MgBe3Se4 (space group P-43m) was studied in DFT (PBEsol), where its cell volume per atom equals 19.1 Å3/atom.

Ag2ZnSiS2Se2 (space group C2) was studied in HSE06 hybrid DFT, where its cell volume per atom equals 22.6 Å3/atom.